Calculations on Bi_V (site 1 of 3) in HfV3O8 in Pmmm, orthorhombic (1 in 9) with r2SCAN+rVV10 (remark: doubtful: it includes the strain energy of another functional's geometry) yield an energy of substitution of 4.9 eV.